Calculated properties

compound  space group  functional  remark  result  measured
MgZnSi  P63mc  DFT-r2SCAN  -  formation energy from the elements -0.06 eV atom⁻¹  -
ordered In0.5Ga2.5BO6  P21/m  r²SCAN, averaged at 300 K  -  mean hole effective mass m_h* 5.01 m0  -
MgB2O4  P21  DFT-r2SCAN  -  density 3.27 g/cm^3; decomposition energy (negative if stable) 47 meV atom⁻¹; E_coh 6.35 eV atom⁻¹  -
NaSrB5O9  P1  r²SCAN+rVV10  without LO-TO splitting  highest Γ-point phonon frequency 1455 cm^-1  -
PbNbS2  P63/mmc  DFT-PBEsol  -  electrical resistivity at 300 K 16.4 uOhm cm  -
LiSbTe2  R-3m  DD-RSH-CAM with spin-orbit coupling  -  theoretical electronic band gap 0.82 eV  -
SnTh2N2S2  R-3m  DFT-r2SCAN  -  electron effective mass m* 0.94 m0  -
NiScGe  Pnma  DFT-r2SCAN  -  spectral bandwidth of optical hyperbolicity 0.00 eV; CIELAB chroma C*_ab 3; lightness L* 73; color coordinate a* 2; b* 2; minimum plasma energy over polarizations 2.84 eV  -
ZrN  P4/nmm  PBEsol, harmonic  -  lowest zone-centre optic phonon wavenumber calculated with PBEsol (negative when imaginary) 108 cm^-1; PBEsol maximum zone-center phonon frequency without the nonanalytic term 466 cm^-1; min ω_ph(q) over cell-doubling q (PBEsol, < 0 if imaginary) 33 cm^-1; PBEsol minimum phonon frequency ω_min (negative if imaginary, otherwise set to 0) 0 cm^-1; ω_max (PBEsol phonons) 543 cm^-1; mean vibrational frequency calculated with the PBEsol functional 291 cm^-1  -
cubic ZrCaF6  Fm-3m  DFT-r2SCAN  -  optical dielectric constant 1.90; minimum optical vibrational frequency 18 cm^-1; highest zone-centre vibrational frequency including the LO shift 629 cm^-1; highest principal index of refraction 1.38; maximum principal-axis Born charge Z* for Zr 4.49 e  -
Pt3CaO4  Pm-3n  DFT-r2SCAN  -  average volume per atom 12.2 Å^3/atom  -
ZrSi  Fm-3m  PBEsol, quasi-harmonic to first order  -  average linear thermal expansion coefficient at 300 K (PBEsol) 6.8 ppm/K; average linear thermal expansion coefficient from 300 to 1000 K calculated with PBEsol 7.6 ppm/K; thermodynamic Gruneisen parameter γ_th from PBEsol at T = 300 K 1.27; (∂P/∂T)_V at 300 K from PBEsol 2.45 MPa/K  ZrSi (phase not stated): linear thermal expansion coefficient 8.3 10⁻⁶/K
CaN2  Immm  DFT-r2SCAN  -  maximum local moment m_max 0.30 μB; saturation magnetic polarisation J_s 0.00 T; magnitude of the spin polarisation of the Fermi-level density of states 0.0 %; ferromagnetic stabilization energy relative to the lowest competing magnetic order -47 meV per magnetic atom  -
Rb2OTe  P321  r²SCAN with independent particles and HSE06's gap  -  independent-particle electronic dielectric constant 3.78; Abbe coefficient 10.3; variation of the optical absorption onset with polarisation 0.14 eV; theoretical maximum solar cell efficiency for a film 500 nm thick 2.5 %; linear absorption coefficient at a wavelength of 589 nm 0.00 per μm  -
GeAs2Te4  R-3m  DFT-r2SCAN  -  magnetization M 0.00 μ_B/atom  -
CsHF2  Pmn21  DFT-r2SCAN  -  formation energy from the elements -2.39 eV atom⁻¹  CsHF2 (I4/mcm): formation enthalpy -904.2 kJ/mol (298 K)